When nitrogen vacancy near the Al2SiO5/GaN(0001) interface (depth 6.1 Å in GaN, interface 2 = N-polar (000-1) GaN meeting Al2SiO5, 4 Ga nearest neighbours) is calculated with HISS (remark: one site in one model; shallow levels aren't counted), the stable charge state at the VBM of GaN is 3 e and the equilibrium charge state with EF at the conduction band edge of GaN is -1 e.